Simulation summary

With r²SCAN+rVV10, we obtain for Ba5Sb3 (space group P6_3/mcm) (remark: without LO-TO splitting) a maximum zone-center phonon frequency (no LO-TO splitting) of 123 1/cm.